Calculated properties

We ran r2SCAN on monoclinic Zr$_3$Ni$_2$Pd$_2$Sb$_4$ (space group Pm) and found that its C$_{46}$ is -1.5 GPa.
When rhombohedral Cs$_2$MnSn$_3$O$_8$ (space group R3m) is calculated with HSE06, the calculated smallest valence-to-conduction band separation at the same k-point is 2.13 eV and the calculated E$_g$^SOC is 2.13 eV.